Computed values

[r²SCAN] RbCsAg2Au2P2 in C2: harmonic average of the effective mass of holes over crystal directions = 0.354 m_e, Γ-point frequency of the computational cell's topmost phonon branch = 426.5 cm-1, excess enthalpy over a mechanical mixture of I-4m2 RbCsAu4P2 and I-4m2 RbCsAg4P2 = -7.210 meV/atom
[MS0] ZnPb2I6 in C2/m: harmonic average of the effective mass of holes over crystal directions = 0.781 m_e